r2SCAN meta-GGA predicts that monoclinic Ni3Pt4Co2 [C2/m] has a N(E) within ~0.2 eV of EF of 0.759 states/eV per atom, a spin polarization ratio near the Fermi energy of -60.20 % and a maximum site-projected spin moment of 2.154 μ_B.

DFT (PBEsol) gives orthorhombic Zn2PdCaGe [Imm2] a N(E) within ~0.2 eV of EF of 0.477 states/eV per atom.

BLYP gives the tetragonal Ag8Sc(110) surface [I4/mmm] (t_film = 18.3 Å) a N(E) within ~0.2 eV of EF of 0.526 states/eV per atom.

DFT (PBEsol) gives the tetragonal Sn2V(101) surface [I4/mcm] (t_film = 8.3 Å) a N(E) within ~0.2 eV of EF of 0.760 states/eV per atom.